[optB88-vdW] NbMo3S6Se2 (Pm), As substituting for Se (next to 1 Mo and 2 Nb), 1 in 4: mean density of states in a window of roughly ±0.4 eV centred on EF = 0.322 states/eV per atom
[OFR2] YZr11 (P6/mmm): mean density of states in a window of roughly ±0.4 eV centred on EF = 1.272 states/eV per atom
[PBEsol] Ni2HfAs2 (P-3m1): mean density of states in a window of roughly ±0.4 eV centred on EF = 0.603 states/eV per atom
[r2SCAN] Ba2Ag3GaAl4 (P-4m2), Mg substituting for Ag (4-fold site), 8.33% Mg: mean density of states in a window of roughly ±0.4 eV centred on EF = 0.521 states/eV per atom